Relaxed structures from a DFT study of interstitial H near the interface of SiO2 on 4H-SiC(1-100)

They can include metastable forms and reference structures, such as a clean host or a free molecule. Learned potentials proposed many of the starting structures, and made any amorphous part.

A periodic cell (C80H5O69Si112, net moment 1 μB), relaxed in r2SCAN:
266
Lattice="12.3112 0 0 0 10.0772 0 -0.1149 0.7693 25.09" pbc="T T T"
C 4.614 7.198 0.147
Si 7.635 5.173 0.183
Si 4.539 5.284 0.169
C 7.772 7.078 0.196
C 1.5 7.19 0.235
H 3.038 10.034 0.166
Si 10.761 5.151 0.349
Si 1.49 5.3 0.311
C 10.753 7.043 0.37
C 6.086 4.58 1.046
Si 6.174 7.778 1.041
Si 6.107 2.698 1.132
Si 3.037 2.791 1.121
C 9.164 4.549 1.127
Si 3.066 7.77 1.127
Si -0.005 2.658 1.159
Si 9.196 2.705 1.224
C 0 4.544 1.175
C 3.045 4.684 1.182
Si 9.224 7.766 1.195
Si 12.292 7.768 1.182
C 3.051 9.638 1.191
C 12.245 9.646 1.191
C 6.178 9.662 1.155
C 9.205 9.661 1.173
Si 1.509 0.202 2.04
Si 4.599 0.215 2.011
C 1.539 2.095 2.032
C 4.562 2.112 2.001
Si 7.678 0.201 2.08
Si 10.734 0.194 2.095
C 7.643 2.095 2.064
C 10.753 2.089 2.073
C 6.16 7.108 2.827
Si 6.12 5.216 2.87
Si 9.191 5.22 2.915
Si 12.293 5.21 2.948
Si 3.055 5.259 2.947
C 3.062 7.146 2.916
C 9.219 7.116 2.946
C 12.296 7.11 2.942
Si 1.522 2.715 3.817
Si 4.58 2.716 3.798
Si 7.661 2.712 3.828
Si 10.752 2.712 3.835
C 1.521 4.605 3.842
C 4.595 4.606 3.805
C 7.655 4.599 3.801
C 10.738 4.599 3.817
Si 7.668 7.745 3.813
Si 10.757 7.739 3.836
Si 1.523 7.755 3.824
Si 4.619 7.762 3.784
C 1.507 9.643 3.822
C 7.697 9.648 3.836
C 4.585 9.667 3.792
C 10.748 9.629 3.853
Si -0.022 0.192 4.724
Si 3.049 0.196 4.7
Si 6.133 0.193 4.708
Si 9.22 0.193 4.736
C -0.021 2.09 4.713
C 3.051 2.09 4.703
C 6.121 2.091 4.693
C 9.211 2.089 4.72
H 6.128 8.377 4.682
Si 1.512 5.233 5.618
Si 4.594 5.224 5.586
Si 7.668 5.224 5.588
Si 10.745 5.232 5.598
C 1.516 7.128 5.609
C 4.586 7.114 5.586
C 7.692 7.11 5.602
C 10.755 7.123 5.611
Si -0.029 2.713 6.488
Si 3.047 2.711 6.476
Si 6.131 2.709 6.463
Si 9.217 2.711 6.496
C 3.056 4.599 6.499
C 6.127 4.596 6.469
C 9.214 4.599 6.487
C 12.275 4.603 6.501
Si -0.024 7.749 6.505
Si 3.058 7.748 6.489
Si 9.221 7.75 6.497
Si 6.14 7.751 6.474
C -0.024 9.637 6.5
C 3.053 9.638 6.482
C 9.22 9.639 6.507
C 6.138 9.652 6.501
C 4.593 2.086 7.333
C 1.502 2.086 7.364
C 7.672 2.088 7.359
C 10.757 2.094 7.402
Si 1.512 10.268 7.38
Si 4.591 10.269 7.364
Si 7.681 10.273 7.381
Si 10.758 10.272 7.402
Si 6.128 5.231 8.239
Si 3.059 5.229 8.287
Si 9.214 5.234 8.268
Si 12.267 5.232 8.287
C -0.032 7.125 8.293
C 3.065 7.124 8.276
C 6.15 7.122 8.251
C 9.218 7.128 8.274
Si 1.492 2.704 9.135
Si 4.598 2.711 9.087
Si 7.669 2.714 9.129
C 7.661 4.601 9.104
Si 4.627 7.738 9.149
C 4.6 9.622 9.13
Si 10.757 2.719 9.193
C 1.495 4.594 9.156
C 4.613 4.6 9.173
C 10.733 4.611 9.217
Si 1.518 7.749 9.161
Si 7.681 7.754 9.158
Si 10.737 7.755 9.192
C 1.506 9.636 9.162
C 7.687 9.639 9.153
C 10.762 9.644 9.182
C 3.057 2.053 9.922
C 6.115 2.076 9.966
C 9.202 2.085 10.03
Si 3.065 10.233 10.017
Si 6.134 10.269 10.002
C -0.01 2.104 10.117
Si -0.018 10.277 10.092
Si 9.223 10.279 10.056
Si 1.489 5.241 10.925
Si 7.652 5.241 10.852
C 1.523 7.132 10.94
C 4.669 7.119 10.937
C 7.686 7.139 10.944
Si 4.653 5.225 10.988
Si 10.724 5.263 11.026
C 10.718 7.156 11.002
Si 3.041 2.705 11.62
Si 6.072 2.681 11.721
Si 9.215 2.691 11.803
C 3.039 4.593 11.753
C 9.127 4.567 11.783
Si 3.115 7.702 11.784
Si -0.025 7.77 11.819
Si 6.179 7.806 11.839
C 3.078 9.574 11.802
C 6.143 9.68 11.771
C 9.226 9.699 11.847
Si -0.01 2.76 11.937
C 6.212 4.555 11.865
C -0.04 4.655 11.936
Si 9.181 7.822 11.884
C -0.015 9.632 11.89
C 4.521 2.094 12.599
C 7.608 2.121 12.64
C 1.616 2.054 12.658
C 10.739 2.093 12.726
Si 1.572 10.227 12.697
Si 4.596 10.281 12.661
Si 7.653 10.332 12.683
Si 10.766 10.296 12.8
O 8.703 4.949 13.156
O 3.286 6.931 13.239
O 12.245 7.111 13.322
Si 7.159 4.453 13.53
Si 2.994 5.339 13.461
O 6.386 7.497 13.468
O 8.978 7.566 13.517
Si 0.085 5.512 13.623
H 10.67 2.484 13.751
O 7.312 2.84 13.893
O 2.128 2.526 13.959
Si 3.772 2.777 14.134
H 4.631 9.823 14.066
O 1.567 5.25 14.204
O 1.724 9.721 14.229
O 7.613 9.722 14.198
O 4.011 4.406 14.333
Si 7.659 8.092 14.345
O 10.825 9.829 14.372
O 11.381 5.094 14.806
O 6.654 5.128 14.873
O 4.209 2.077 15.497
O 2.796 7.744 15.745
Si 1.761 9.001 15.672
O 7.651 7.811 15.938
Si 11.189 9.41 15.9
O 0.237 8.518 15.969
Si 11.334 4.688 16.371
Si 6.113 5.166 16.393
O 11.02 3.1 16.457
O 5.08 6.416 16.461
O 9.957 8.673 16.608
O 11.518 0.617 16.807
Si 3.991 7.532 16.836
O 2.28 10.101 16.759
Si 4.2 2.842 16.925
O 5.49 3.788 16.968
O 2.958 3.866 17.088
O 0.451 4.937 17.136
O 10.125 5.461 17.094
O 4.626 9.032 17.1
Si 8.506 8.352 17.247
O 7.423 5.273 17.285
Si 11.7 2.039 17.473
O 0.94 2.429 17.713
Si 3.588 10.154 17.73
Si 1.536 3.934 17.833
O 4.171 1.578 17.945
Si 8.803 5.539 18.026
O 7.776 9.642 17.962
O 3.254 7.105 18.221
O 8.679 7.149 18.357
O 11.036 2.153 18.934
O 8.906 4.369 19.164
O 3.187 9.595 19.2
O 1.815 4.342 19.37
Si 8.026 10.208 19.497
Si 3.341 8.015 19.563
O 9.601 9.797 19.611
O 7.898 1.79 19.783
O 4.827 7.776 20.142
Si 8.57 3.249 20.324
O 11.704 8.16 20.338
Si 11.29 2.164 20.535
O 2.096 7.601 20.481
O 7.024 9.319 20.472
Si 10.684 9.378 20.734
Si 1.213 4.344 20.87
O 0.211 3.084 21.016
O 11.551 10.72 21.04
O 9.913 2.788 21.11
O 0.391 5.738 21.062
Si 0.616 7.346 21.07
Si 6.12 8.069 21.064
O 6.945 6.677 21.233
O 7.79 4.179 21.441
O 2.446 4.151 21.938
O 9.686 8.981 21.935
Si 7.811 5.65 22.159
O 9.252 6.43 22.345
O 5.498 8.341 22.526
O 0.618 7.906 22.574
Si 9.386 7.897 23.062
O 2.941 8.968 23.107
Si 2.75 4.513 23.486
Si 1.411 8.798 23.642
Si 4.479 8.932 23.607
O 4.102 5.424 23.749
O 7.32 5.475 23.709
O 0.778 10.313 23.683
O 4.972 10.498 23.732
O 7.655 0.906 23.854
O 10.504 0.879 23.884
O 1.465 5.428 23.901
O 8.009 8.248 23.895
H 10.705 5.5 24.03
O 10.661 8.135 24.043
Si 6.178 1.122 24.549
Si 11.992 1.046 24.562
Si 9.079 1.213 24.595
O 2.865 3.267 24.564
O 5.966 2.732 24.742
O -0.084 2.665 24.767
O 9.089 2.835 24.812

A periodic cell (C80H5O69Si112, charge +1), relaxed in r2SCAN:
266
Lattice="12.3112 0 0 0 10.0772 0 -0.1149 0.7693 25.09" pbc="T T T"
C 4.61 7.194 0.148
Si 7.627 5.17 0.177
Si 4.533 5.282 0.163
C 7.765 7.075 0.199
C 1.494 7.185 0.231
H 3.041 10.033 0.169
Si 10.754 5.147 0.34
Si 1.485 5.295 0.301
C 10.746 7.039 0.366
Si 6.167 7.776 1.044
Si 6.1 2.698 1.132
Si 12.301 2.655 1.149
Si 3.031 2.787 1.111
C 9.157 4.545 1.126
C 6.08 4.58 1.051
Si 3.06 7.765 1.117
Si 9.189 2.702 1.221
C -0.006 4.54 1.168
C 3.04 4.679 1.178
Si 9.217 7.762 1.19
Si 12.287 7.763 1.173
C 3.047 9.634 1.194
C 12.238 9.642 1.188
C 6.172 9.66 1.157
C 9.196 9.658 1.176
Si 1.502 0.198 2.032
Si 4.597 0.206 2.013
C 1.532 2.09 2.025
C 4.556 2.105 2.001
Si 7.669 0.192 2.083
Si 10.728 0.188 2.086
C 7.638 2.09 2.072
C 10.747 2.084 2.069
Si 6.111 5.224 2.865
Si 9.186 5.219 2.905
Si 12.289 5.206 2.936
Si 3.047 5.255 2.936
C 3.057 7.143 2.913
C 6.152 7.122 2.851
C 9.211 7.114 2.946
C 12.289 7.106 2.938
Si 1.517 2.711 3.804
Si 4.564 2.715 3.784
Si 7.652 2.722 3.818
Si 10.757 2.71 3.821
C 1.515 4.6 3.836
C 4.587 4.604 3.801
C 7.648 4.601 3.8
C 10.732 4.596 3.813
Si 7.667 7.738 3.805
Si 10.753 7.736 3.827
Si 1.517 7.75 3.816
Si 4.604 7.755 3.774
C 1.503 9.638 3.817
C 4.596 9.644 3.802
C 7.672 9.631 3.849
C 10.74 9.626 3.851
Si 3.047 0.185 4.694
Si 6.12 0.181 4.704
Si 9.212 0.175 4.731
Si 12.286 0.186 4.717
C 3.044 2.083 4.697
C 6.11 2.087 4.701
C 9.209 2.089 4.733
C 12.287 2.085 4.709
Si 1.508 5.231 5.607
Si 4.576 5.236 5.572
Si 7.657 5.228 5.576
Si 10.754 5.239 5.584
C 1.512 7.124 5.604
C 4.595 7.126 5.568
C 7.668 7.116 5.59
C 10.75 7.122 5.606
H 7.775 1.91 6.221
Si 6.013 2.743 6.448
Si -0.012 2.712 6.478
Si 3.023 2.709 6.466
Si 9.345 2.767 6.482
C 3.05 4.597 6.493
C 6.113 4.6 6.466
C 9.213 4.611 6.486
C 12.272 4.599 6.496
Si -0.026 7.744 6.502
Si 3.055 7.742 6.481
Si 6.127 7.734 6.471
Si 9.212 7.735 6.49
C -0.03 9.632 6.496
C 3.044 9.63 6.476
C 6.125 9.624 6.484
C 9.212 9.629 6.51
C 7.642 2.035 7.314
C 4.557 2.072 7.338
C 1.497 2.078 7.364
C 10.779 2.084 7.412
Si 4.578 10.249 7.359
Si 7.662 10.177 7.4
Si 1.506 10.259 7.379
Si 10.758 10.255 7.401
Si 6.112 5.228 8.239
C 6.143 7.113 8.246
Si 3.05 5.224 8.283
Si 9.22 5.236 8.273
Si 12.268 5.228 8.284
C -0.037 7.119 8.288
C 3.061 7.117 8.269
C 9.213 7.121 8.271
Si 1.489 2.698 9.137
Si 4.581 2.706 9.09
Si 7.673 2.725 9.14
C 7.658 4.59 9.083
Si 4.618 7.728 9.148
C 4.593 9.614 9.125
Si 10.768 2.717 9.203
C 1.49 4.587 9.154
C 4.605 4.591 9.169
C 10.732 4.604 9.214
Si 1.514 7.742 9.16
Si 7.674 7.731 9.163
Si 10.736 7.745 9.192
C 1.502 9.629 9.158
C 7.679 9.616 9.163
C 10.759 9.636 9.179
C 3.051 2.044 9.922
C 6.12 2.064 9.933
C 9.195 2.072 10.002
Si 3.058 10.223 10.019
Si 6.123 10.253 10.002
C -0.011 2.096 10.119
Si -0.019 10.268 10.095
Si 9.222 10.262 10.055
Si 1.484 5.234 10.927
Si 7.646 5.228 10.85
C 1.519 7.124 10.936
C 4.663 7.109 10.932
C 7.68 7.122 10.94
Si 4.644 5.217 10.989
Si 10.724 5.256 11.029
C 10.713 7.147 10.998
Si 3.034 2.697 11.623
Si 6.07 2.671 11.71
Si 9.209 2.679 11.794
C 3.033 4.585 11.75
C 9.123 4.555 11.771
Si 3.109 7.694 11.784
Si -0.027 7.761 11.82
Si 6.171 7.795 11.838
C 3.074 9.565 11.799
C 6.137 9.67 11.765
C 9.221 9.688 11.84
Si -0.012 2.753 11.943
C 6.207 4.542 11.852
C -0.044 4.647 11.936
Si 9.177 7.81 11.884
C -0.019 9.624 11.887
C 4.52 2.084 12.586
C 7.604 2.108 12.624
C 1.614 2.044 12.66
C 10.731 2.081 12.714
Si 1.568 10.216 12.702
Si 4.591 10.271 12.661
Si 7.648 10.32 12.679
Si 10.762 10.284 12.802
O 8.697 4.937 13.14
O 3.284 6.922 13.235
O 12.242 7.103 13.319
Si 7.154 4.442 13.528
Si 2.991 5.331 13.463
O 6.381 7.488 13.463
O 8.97 7.555 13.512
Si 0.08 5.505 13.63
H 10.647 2.476 13.737
O 7.308 2.826 13.875
O 2.134 2.516 13.955
Si 3.779 2.769 14.133
H 4.628 9.816 14.065
O 1.564 5.24 14.201
O 1.724 9.702 14.225
O 7.607 9.713 14.191
O 4.015 4.398 14.322
Si 7.652 8.082 14.348
O 10.82 9.817 14.367
O 11.374 5.086 14.805
O 6.647 5.117 14.864
O 4.223 2.068 15.489
O 2.791 7.728 15.744
Si 1.758 8.986 15.675
O 7.643 7.804 15.937
Si 11.184 9.4 15.902
O 0.232 8.507 15.962
Si 11.334 4.68 16.375
Si 6.113 5.156 16.392
O 11.017 3.093 16.453
O 5.078 6.403 16.453
O 9.947 8.665 16.601
O 11.515 0.611 16.799
Si 3.988 7.518 16.836
O 2.28 10.091 16.752
Si 4.206 2.829 16.924
O 5.494 3.777 16.964
O 2.959 3.849 17.076
O 0.457 4.927 17.124
O 10.131 5.458 17.1
O 4.623 9.019 17.094
Si 8.499 8.346 17.249
O 7.432 5.264 17.267
Si 11.698 2.031 17.47
O 0.938 2.419 17.705
Si 3.588 10.141 17.726
Si 1.538 3.922 17.826
O 4.174 1.564 17.938
Si 8.803 5.532 18.026
O 7.769 9.637 17.958
O 3.255 7.091 18.221
O 8.671 7.142 18.355
O 11.033 2.143 18.931
O 8.897 4.365 19.165
O 3.183 9.584 19.195
O 1.815 4.332 19.362
Si 8.02 10.204 19.494
Si 3.335 8.005 19.561
O 9.594 9.788 19.607
O 7.894 1.785 19.782
O 4.818 7.768 20.149
Si 8.566 3.242 20.323
O 11.693 8.151 20.339
Si 11.286 2.156 20.532
O 2.088 7.595 20.478
O 7.018 9.314 20.469
Si 10.675 9.371 20.731
Si 1.21 4.334 20.86
O 0.21 3.073 21.012
O 11.543 10.712 21.041
O 9.911 2.782 21.108
O 0.388 5.728 21.057
Si 0.608 7.335 21.064
Si 6.116 8.065 21.061
O 6.941 6.673 21.235
O 7.787 4.171 21.444
O 2.444 4.144 21.931
O 9.676 8.979 21.935
Si 7.803 5.643 22.156
O 9.243 6.424 22.356
O 5.501 8.342 22.529
O 0.611 7.893 22.572
Si 9.377 7.896 23.059
O 2.937 8.961 23.107
Si 2.748 4.506 23.475
Si 1.404 8.79 23.631
Si 4.475 8.929 23.601
O 4.098 5.418 23.748
O 7.308 5.469 23.71
O 0.772 10.306 23.682
O 4.96 10.497 23.739
O 7.645 0.901 23.855
O 10.494 0.873 23.886
O 1.462 5.418 23.898
O 8.002 8.251 23.902
H 10.695 5.491 24.023
O 10.653 8.133 24.042
Si 6.17 1.12 24.546
Si 11.985 1.04 24.553
Si 9.069 1.208 24.591
O 2.863 3.261 24.559
O 5.964 2.73 24.747
O -0.093 2.659 24.762
O 9.077 2.83 24.814

A periodic cell (C80H5O69Si112, net moment 1 μB), relaxed in r2SCAN:
266
Lattice="12.3112 0 0 0 10.0772 0 -0.1149 0.7693 25.09" pbc="T T T"
C 4.61 7.196 0.148
Si 7.629 5.17 0.182
Si 4.535 5.282 0.168
C 7.766 7.075 0.199
C 1.496 7.187 0.232
H 3.039 10.034 0.168
Si 10.756 5.147 0.345
Si 1.486 5.297 0.308
C 10.749 7.04 0.365
C 6.081 4.58 1.048
Si 6.167 7.777 1.047
Si 6.102 2.696 1.132
Si 3.033 2.787 1.119
C 9.16 4.545 1.123
Si 3.061 7.767 1.124
Si 9.191 2.701 1.22
Si 12.302 2.656 1.155
C -0.004 4.541 1.171
C 3.041 4.681 1.18
Si 9.22 7.763 1.191
Si 12.288 7.765 1.178
C 3.048 9.636 1.192
C 12.241 9.643 1.187
C 6.173 9.66 1.153
C 9.199 9.658 1.173
Si 1.504 0.199 2.037
Si 4.597 0.208 2.015
C 1.534 2.092 2.028
C 4.557 2.107 2.001
Si 7.67 0.194 2.083
Si 10.73 0.191 2.09
C 7.639 2.09 2.062
C 10.749 2.086 2.068
C 6.152 7.121 2.846
Si 6.115 5.222 2.87
Si 9.187 5.216 2.911
Si 12.288 5.206 2.945
Si 3.05 5.256 2.943
C 3.058 7.144 2.913
C 9.214 7.113 2.941
C 12.291 7.107 2.938
Si 1.518 2.711 3.814
Si 4.575 2.715 3.795
Si 7.656 2.71 3.823
Si 10.747 2.709 3.831
C 1.516 4.601 3.839
C 4.59 4.606 3.802
C 7.649 4.596 3.794
C 10.733 4.596 3.813
Si 7.668 7.739 3.8
Si 10.753 7.737 3.833
Si 1.518 7.752 3.821
Si 4.607 7.757 3.779
C 1.505 9.64 3.818
C 4.598 9.646 3.797
C 7.673 9.629 3.841
C 10.742 9.626 3.847
Si 3.052 0.189 4.696
Si 6.125 0.195 4.698
Si 9.211 0.19 4.724
Si 12.285 0.189 4.72
C 3.049 2.086 4.699
C 6.117 2.087 4.687
C 9.204 2.086 4.713
C 12.286 2.087 4.709
Si 1.508 5.231 5.614
Si 4.591 5.232 5.581
Si 7.662 5.222 5.581
Si 10.74 5.23 5.595
C 1.514 7.126 5.605
C 4.598 7.128 5.568
C 7.669 7.107 5.566
C 10.751 7.12 5.606
Si 3.044 2.71 6.472
Si 6.126 2.706 6.459
Si 9.211 2.708 6.491
Si 12.279 2.712 6.485
C 3.054 4.601 6.494
C 6.122 4.594 6.464
C 9.207 4.597 6.481
C 12.271 4.601 6.497
Si -0.029 7.746 6.502
Si 3.061 7.746 6.481
Si 6.138 7.75 6.473
Si 9.205 7.749 6.492
C -0.026 9.634 6.497
C 3.047 9.635 6.478
C 6.114 9.652 6.468
C 9.235 9.653 6.492
C 4.588 2.084 7.331
C 1.499 2.084 7.361
C 7.665 2.087 7.356
C 10.754 2.095 7.4
H 7.672 8.393 7.377
Si 1.509 10.266 7.376
Si 4.583 10.267 7.356
Si 7.673 10.264 7.373
Si 10.76 10.274 7.399
Si 6.121 5.218 8.236
Si 3.055 5.226 8.283
Si 9.212 5.223 8.266
Si 12.264 5.229 8.284
C -0.034 7.123 8.289
C 3.061 7.121 8.27
C 6.128 7.104 8.255
C 9.23 7.11 8.28
Si 1.488 2.701 9.132
Si 4.592 2.707 9.086
Si 7.665 2.708 9.127
C 7.657 4.596 9.102
Si 4.616 7.735 9.149
C 4.597 9.62 9.126
Si 10.755 2.716 9.192
C 1.491 4.591 9.153
C 4.606 4.594 9.172
C 10.732 4.606 9.216
Si 1.515 7.747 9.157
Si 7.677 7.752 9.153
Si 10.739 7.752 9.192
C 1.503 9.633 9.159
C 10.759 9.642 9.18
C 7.682 9.652 9.171
C 3.052 2.05 9.92
C 6.109 2.075 9.966
C 9.2 2.085 10.029
Si 3.06 10.23 10.015
Si 6.125 10.27 10.006
C -0.013 2.1 10.115
Si -0.021 10.274 10.091
Si 9.223 10.28 10.059
Si 1.485 5.238 10.923
Si 7.648 5.238 10.851
C 1.519 7.129 10.937
C 4.663 7.116 10.936
C 7.682 7.135 10.945
Si 4.648 5.222 10.987
Si 10.72 5.261 11.024
C 10.715 7.154 11.002
Si 3.036 2.701 11.619
Si 6.068 2.679 11.72
Si 9.211 2.689 11.802
C 3.034 4.59 11.752
C 9.123 4.565 11.782
Si 3.11 7.7 11.783
Si -0.027 7.767 11.818
Si 6.174 7.803 11.839
C 3.074 9.571 11.801
C 6.137 9.677 11.773
C 9.224 9.696 11.848
Si -0.014 2.757 11.935
C 6.208 4.552 11.864
C -0.044 4.652 11.934
Si 9.177 7.819 11.883
C -0.018 9.629 11.889
C 4.516 2.091 12.598
C 7.604 2.118 12.638
C 1.612 2.051 12.656
C 10.736 2.09 12.725
Si 1.568 10.224 12.696
Si 4.59 10.278 12.663
Si 7.649 10.33 12.683
Si 10.763 10.294 12.8
O 8.699 4.946 13.155
O 3.28 6.928 13.238
O 12.244 7.108 13.322
Si 7.155 4.451 13.53
Si 2.99 5.336 13.46
O 6.382 7.494 13.468
O 8.974 7.563 13.517
Si 0.081 5.509 13.622
H 10.667 2.482 13.75
O 7.309 2.838 13.892
O 2.123 2.523 13.958
Si 3.767 2.775 14.133
H 4.623 9.821 14.068
O 1.562 5.246 14.204
O 1.718 9.718 14.228
O 7.609 9.719 14.198
O 4.006 4.403 14.332
Si 7.654 8.089 14.344
O 10.823 9.827 14.372
O 11.377 5.09 14.804
O 6.653 5.125 14.875
O 4.202 2.075 15.497
O 2.792 7.742 15.744
Si 1.757 8.999 15.671
O 7.647 7.808 15.938
Si 11.185 9.408 15.9
O 0.233 8.515 15.969
Si 11.328 4.684 16.369
Si 6.108 5.164 16.393
O 11.015 3.097 16.456
O 5.074 6.414 16.458
O 9.951 8.671 16.606
O 11.514 0.614 16.808
Si 3.986 7.53 16.835
O 2.275 10.099 16.757
Si 4.194 2.841 16.925
O 5.484 3.786 16.967
O 2.952 3.865 17.087
O 0.444 4.934 17.135
O 10.116 5.457 17.089
O 4.621 9.031 17.1
Si 8.502 8.35 17.246
O 7.414 5.273 17.29
Si 11.696 2.036 17.473
O 0.935 2.427 17.712
Si 3.583 10.152 17.729
Si 1.53 3.932 17.832
O 4.165 1.577 17.945
Si 8.798 5.537 18.026
O 7.771 9.64 17.96
O 3.251 7.103 18.22
O 8.676 7.147 18.356
O 11.032 2.15 18.934
O 8.902 4.367 19.163
O 3.181 9.594 19.199
O 1.807 4.341 19.369
Si 8.02 10.207 19.496
Si 3.333 8.013 19.562
O 9.595 9.795 19.61
O 7.893 1.789 19.781
O 4.818 7.775 20.145
Si 8.565 3.247 20.323
O 11.694 8.157 20.34
Si 11.284 2.161 20.536
O 2.087 7.599 20.476
O 7.016 9.318 20.469
Si 10.675 9.376 20.735
Si 1.207 4.341 20.869
O 0.206 3.08 21.017
O 11.543 10.717 21.041
O 9.908 2.786 21.11
O 0.385 5.735 21.062
Si 0.608 7.342 21.069
Si 6.114 8.068 21.063
O 6.939 6.676 21.231
O 7.784 4.177 21.439
O 2.442 4.149 21.936
O 9.674 8.981 21.934
Si 7.803 5.648 22.157
O 9.244 6.428 22.345
O 5.497 8.341 22.527
O 0.614 7.902 22.573
Si 9.377 7.896 23.061
O 2.938 8.964 23.105
Si 2.747 4.511 23.484
Si 1.407 8.795 23.64
Si 4.476 8.93 23.607
O 4.098 5.421 23.747
O 7.312 5.474 23.708
O 0.774 10.311 23.68
O 4.966 10.497 23.732
O 7.649 0.904 23.852
O 10.498 0.875 23.882
O 1.461 5.425 23.899
O 8.001 8.247 23.897
H 10.7 5.497 24.025
O 10.655 8.133 24.039
Si 6.173 1.121 24.548
Si 11.987 1.043 24.559
Si 9.073 1.21 24.593
O 2.862 3.264 24.561
O 5.961 2.731 24.741
O -0.089 2.662 24.763
O 9.084 2.833 24.808
